Calculated properties

| Formula | Space group | Case | Theory | Surface energy [J/m²] |
|---|---|---|---|---|
| CsBrF | I4/mmm | (110) surface, 6.1 Å film | DFT-PBEsol | 0.08 |